First-principles data

According to OFR2, neutral interstitial xenon in tetragonal platinum rhodium sulfide (PtRh2S4) in I4_1/amd, No. 141 (28-site supercell, all Δμ = 0 relative to the elemental phases) (remark: doubtful: it includes the strain energy of another functional's geometry) has a formation energy of 6.88 eV.
According to OFR2, a neutral antimony-site vacancy in trigonal Ca2Au2AsSb in P3m1, No. 156 (24-site supercell, all Δμ = 0 relative to the elemental phases) (remark: doubtful: it includes the strain energy of another functional's geometry) has a formation energy of 1.18 eV.
According to PBEsol, neutral interstitial uranium in cubic uranium monoarsenide in Fm-3m, No. 225 (As-rich limit, 32-atom supercell) (remark: doubtful) has a formation energy of 3.01 eV.
In experiments on Zr (β (bcc), Im-3m), the vacancy formation energy is 1.75 eV. At the HSE06 level, a neutral Zr vacancy in Zr in Fm-3m (27-atom cell, from the pure elements) (remark: doubtful: it includes the strain energy of another functional's geometry) shows a formation energy of 2.13 eV.
At the vdW-DF3-opt2 level, a neutral Al-on-Sc antisite in ScAuAl in P-62c (36-atom cell, from the pure elements) (remark: doubtful: it includes the strain energy of another functional's geometry) shows a formation energy of 1.31 eV.
According to LDA, a neutral germanium-site vacancy (4-fold site) in orthorhombic germanium(II) sulfide in Amm2, No. 38 (Ge-rich limit, 24-atom supercell) (remark: doubtful: it includes the strain energy of another functional's geometry) has a formation energy of 1.48 eV.
At the WC level, a neutral zinc-site vacancy in rhombohedral magnesium zinc aluminum oxide (MgZnAl4O8) in R3m, No. 160 (56-site supercell, all Δμ = 0 relative to the elemental phases) (remark: doubtful: it includes the strain energy of another functional's geometry) shows a formation energy of 5.10 eV.
At the LDA level, a neutral silicon-site vacancy (site 2 of 6) in trigonal SnSi6C in P3m1, No. 156 (32-site supercell, all Δμ = 0 relative to the elemental phases) (remark: doubtful: it includes the strain energy of another functional's geometry) shows a formation energy of 2.78 eV.
At the r2SCAN level, a neutral nitrogen-site vacancy (site 2 of 4) in monoclinic hafnium zirconium nitride (Hf4Zr3N7) in C2/m, No. 12 (42-site supercell, all Δμ = 0 relative to the elemental phases) (remark: doubtful) shows a formation energy of 3.56 eV.
According to vdW-DF-cx, a neutral Zr vacancy (next to 4 Se and 2 Te) in a sheet of Zr2Se3Te (24-atom cell, from the pure elements) (remark: doubtful: it includes the strain energy of another functional's geometry) has a formation energy of 5.43 eV.
At the PBEsol level, a neutral Ga-on-Cu antisite (4-fold site) in Ca2Cu3ZnGa4 in P-4m2 (30-atom cell, from the pure elements) shows a formation energy of -0.46 eV.
At the PET-OMat-S (machine-learned potential) level, a neutral tin-on-indium antisite defect in trigonal intermetallic Sr3PtIn3Sn2 in P31m, No. 157 (27-site supercell, all Δμ = 0 relative to the elemental phases) shows a formation energy of -0.10 eV.
According to HSE06, a neutral zinc-on-magnesium antisite defect in tetragonal magnesium zinc telluride (Mg2Zn3Te5) in I-4m2, No. 119 (30-site supercell, all Δμ = 0 relative to the elemental phases) (remark: doubtful: it includes the strain energy of another functional's geometry) has a formation energy of 0.81 eV.
At the r2SCAN+rVV10 level, a neutral silicon-site vacancy (site 14 of 14) in rhombohedral SnGeSi14 in R3m, No. 160 (48-site supercell, all Δμ = 0 relative to the elemental phases) shows a formation energy of 1.65 eV.
At the optPBE-vdW level, a neutral Sc-on-Ir antisite in Sc2IrCo3 in R-3m (24-atom cell, from the pure elements) shows a formation energy of 2.35 eV.
At the MACE-MPA-0 (machine-learned potential) level, neutral interstitial tin in tetragonal intermetallic Ba2LaPd4Sn3 in P-4m2, No. 115 (30-site supercell, all Δμ = 0 relative to the elemental phases) (remark: doubtful) shows a formation energy of 0.80 eV.
At the PBEsol level, a neutral ruthenium-site vacancy (site 1 of 3) in tetragonal intermetallic Ru5CoAl6 in P4/mmm, No. 123 (24-site supercell, all Δμ = 0 relative to the elemental phases) shows a formation energy of 1.36 eV.
At the LDA level, neutral interstitial tin in triclinic thallium trichlorostannate in P-1, No. 2 (30-site supercell, all Δμ = 0 relative to the elemental phases) shows a formation energy of 1.55 eV.
According to PBEsol, a neutral bismuth-site vacancy in trigonal intermetallic Zr6TiBi2 in P31m, No. 157 (27-site supercell, all Δμ = 0 relative to the elemental phases) has a formation energy of 3.38 eV.
At the PET-MAD-S 1.6 (machine-learned potential) level, a neutral indium-site vacancy in trigonal intermetallic Mg6RhIn2 in P31m, No. 157 (54-site supercell, all Δμ = 0 relative to the elemental phases) shows a formation energy of 1.23 eV.
According to PBEsol, a neutral Al-on-Au antisite in AuAlS2 in P2/c (32-atom cell, from the pure elements) has a formation energy of 0.34 eV.
According to PBEsol, a neutral chlorine-site vacancy (2-fold site) in tetragonal potassium sodium manganese chloride (K2NaMnCl6) in I4/m, No. 87 (30-site supercell, all Δμ = 0 relative to the elemental phases) has a formation energy of 1.51 eV.
At the PBEsol level, a neutral nickel-site vacancy (4-fold site) in tetragonal hafnium nickel arsenide (HfNi7As2) in I4/mmm, No. 139 (50-site supercell, all Δμ = 0 relative to the elemental phases) shows a formation energy of 0.06 eV.
At the PET-OMat-S (machine-learned potential) level, neutral interstitial carbon in tetragonal iron digermanide in P4_2/mnm, No. 136 (Ge-rich limit, 24-atom supercell) shows a formation energy of 2.51 eV.